(010) FeF2 surface in Pbcn, 11.5-Å-thick slab / DFT-PBEsol (remark: not the ground state) / mean distance to the closest neighbouring atom: 1.988 Å / slab thickness d between the centres of the outermost atoms: 10.36 Å / shortest interatomic distance d_min: 1.897 Å
(11-20) WCo surface in R-3m, 5.4-Å-thick slab / DFT-r2SCAN / mean distance to the closest neighbouring atom: 2.458 Å / slab thickness d between the centres of the outermost atoms: 3.573 Å / shortest interatomic distance d_min: 2.405 Å
(010) SrYAgSe3 surface in P21/m, 8.2-Å-thick slab / DFT-PBEsol / mean distance to the closest neighbouring atom: 2.684 Å / slab thickness d between the centres of the outermost atoms: 7.929 Å / shortest interatomic distance d_min: 2.506 Å
(11-20) MnFe surface in R-3m, 6.1-Å-thick slab / DFT-PBEsol (remark: doubtful) / mean distance to the closest neighbouring atom: 2.408 Å / slab thickness d between the centres of the outermost atoms: 4.919 Å / shortest interatomic distance d_min: 2.395 Å
(001) HfZrCuSi4 surface in Cmcm, 9.1-Å-thick slab / DFT-r2SCAN / mean distance to the closest neighbouring atom: 2.487 Å / slab thickness d between the centres of the outermost atoms: 7.550 Å / shortest interatomic distance d_min: 2.250 Å
(100) perovskite YVO3 surface in Pnma, 5.6-Å-thick slab / DFT-HSE06 / mean distance to the closest neighbouring atom: 1.971 Å / slab thickness d between the centres of the outermost atoms: 4.594 Å / shortest interatomic distance d_min: 1.868 Å
BaMgS2 in Pmmn, (100) surface, 12.5 Å film / DFT-HSE06 / mean distance to the closest neighbouring atom: 2.621 Å / slab thickness d between the centres of the outermost atoms: 11.01 Å / shortest interatomic distance d_min: 2.411 Å
SrMgPdSi2 in I-4m2, (100) surface, 4.2 Å film / DFT-r2SCAN / mean distance to the closest neighbouring atom: 2.584 Å / slab thickness d between the centres of the outermost atoms: 3.659 Å / shortest interatomic distance d_min: 2.331 Å
(010) CdSnO3 surface in P21/m, 9.8-Å-thick slab / DFT-HSE06 / mean distance to the closest neighbouring atom: 2.008 Å / slab thickness d between the centres of the outermost atoms: 8.719 Å / shortest interatomic distance d_min: 1.923 Å
(10-10) MgYNi2Ga2 surface in P-3m1, 3.6-Å-thick slab / DFT-r2SCAN / mean distance to the closest neighbouring atom: 2.452 Å / slab thickness d between the centres of the outermost atoms: 2.759 Å / shortest interatomic distance d_min: 2.270 Å
InAlAsSb in R3m, (11-20) surface, 10.8 Å film / DFT-HSE06 / mean distance to the closest neighbouring atom: 2.602 Å / slab thickness d between the centres of the outermost atoms: 9.883 Å / shortest interatomic distance d_min: 2.456 Å
SrCa3Zn in Cm, (010) surface, 8.2 Å film / DFT-r2SCAN / mean distance to the closest neighbouring atom: 3.193 Å / slab thickness d between the centres of the outermost atoms: 6.740 Å / shortest interatomic distance d_min: 3.002 Å